When CNH* → CN* + H* on the Si/Ti-terminated C54-TiSi2(131) surface (lattice parameters a < b < c) is calculated with harmonic transition-state theory on RPBE//rev-vdW-DF2, the lg(k_fwd/s⁻¹) at 200 °C is 4.1, the lg(k_fwd/s⁻¹) at 300 °C is 5.8, the lg(k_fwd/s⁻¹) at 400 °C is 6.9 and the common logarithm of the rate constant of the back reaction in s⁻¹ per site, at 300 °C and unit coverages is 5.3.
When SiMe3(NHSiMe3) adsorbed on hydroxylated wurtzite ZnO(10-10), with 3.0 terminal OH, 3.0 bridging OH and 3.0 H2O per nm² (coverage 0.75 per nm², intact) is calculated with r²SCAN+rVV10 (remark: not checked against measurements), the binding energy to the surface (negative if bound) is -0.97 eV.
We ran PBEsol on the point defect Co_Al in Ni2Al3 (#164) (the 1a Al site) and found that its local magnetic moment of the Co defect atom, positive when parallel to the cell's total moment is 1.63 μ_B.
We ran r²SCAN-D4//ωB97X-D3(BJ) on the gas-phase dissociative electron attachment e⁻ + FeI2 → FeI + I⁻ (remark: not checked against measurements; a ground state's spin is unsure) and found that its 0 K thermochemical threshold energy is 0.44 eV.
We ran scalar-relativistic MP2 on an isolated pair of neutral Ar and Ni atoms (lowest electronic state found, head-on collision, by centre-of-mass energy) (remark: not checked against measurements; less sure, as one determinant describes the pair poorly) and found that its r_min at 1 eV is 1.971 Å.
When MoCl5 adsorbed on native cobalt oxide, modelled as wurtzite CoO(0001) with 5.7 bridging OH/nm² (1.40 nm² cell) is calculated with r²SCAN+rVV10 (remark: not checked against measurements; includes a rearrangement of the surface), the adsorption energy for molecular (undissociated) adsorption, negative if favourable is -4.48 eV.
When the gas-phase reaction AlH3(NEtMe2) → AlH3 + NEtMe2 is calculated with ωB97M-V//PBE0-D3(BJ) (remark: this method missed its lab check), the bond dissociation energy at 298 K (as an enthalpy) is 134.0 kJ/mol, the reaction Gibbs free energy at 298 K and 1 bar is 88 kJ/mol, the reaction Gibbs free energy at 500 K and 1 bar is 57 kJ/mol and the reaction Gibbs free energy at 700 K and 1 bar is 26 kJ/mol.
When the reaction Si-CH3 + NH3 → Si-NH2 + CH4 of one molecule with one Si-CH3 bond in hydrogenated amorphous silicon carbonitride (SiCN:H) with 39% H (modelled as Si36N22C28H54) (lowest found in a search over such bonds) is calculated with PBE0-D3(BJ) on r²SCAN+rVV10 geometries (remark: the same calculation in r2SCAN+rVV10 missed its lab check on reaction energies; the glass is a bond-switching model), the ΔE_r (free gas + empty glass → reacted glass + free gaseous byproduct, < 0 if favorable) is -0.94 eV.
When 4H-SiC (P63mc) with P on 2.78% of the Si sites (1.3×10²¹ cm⁻³) (periodic array of neutral dopants, site beside 4 C (quasi-cubic), at the undoped r2SCAN lattice, site symmetry 3m, no spin-orbit coupling) is calculated with HSE06 on r²SCAN geometries (remark: this method missed its lab check; another form is close in energy, and other methods may prefer it; the Fermi level is uncertain), the E_F − E_V is 3.458 eV.
We ran rev-vdW-DF2//r²SCAN+rVV10 on the etch step (*Ge)2Si(OH)2 + H2O(g) → (*Ge)Si(OH)3 + *GeH (H2O breaking the Si-Ge back bond; once the site has reacted with 1 H2O) on Si0.5Ge0.5(100)-(2×1), with one H on each dimer atom (at the Si that starts bonded to O at 1.64, O at 1.65, Ge at 2.38 and Ge at 2.39 Å, whose 2.38 Å bond breaks, 1.22 nm² cell) (remark: r2SCAN+rVV10 missed its lab check on barriers; one random arrangement of the alloy) and found that its reaction barrier measured from the adsorbed initial state is 1.08 eV, its transition-state energy relative to the separated reactants is 0.60 eV and its backward activation energy E_a,b is 1.23 eV.
We ran r²SCAN on HSE06 geometries on the F_i–H_i pair in monoclinic ZrO2 (#14) (charge -1, spin 1/2, about C1 symmetry, nucleus: Zr with 7 O at 2.11 to 2.30 Å and 1 H at 2.43 Å, with the most spin) (remark: not checked against measurements; this charge is never the stable one; the sign means little, as η is near 1) and found that its e²qQ/h (⁹¹Zr) is 15.4 MHz.
We ran PBEsol + Boltzmann transport with a constant mean free path on NiSi2P3 (#44) (r2SCAN structure, axes a < c < b) (remark: not checked against measurements) and found that its three-axis average of the transverse orbital MR at a field-mean free path product of 100 T nm is 1.3 %, its three-axis average of the transverse orbital MR at a field-mean free path product of 1000 T nm is 43 %, its orbital Δρ_∥/ρ_0 averaged over three axes at Bℓ = 100 T·nm is 0.62 % and its orbital Δρ_∥/ρ_0 averaged over three axes at Bℓ = 1000 T·nm is 18 %.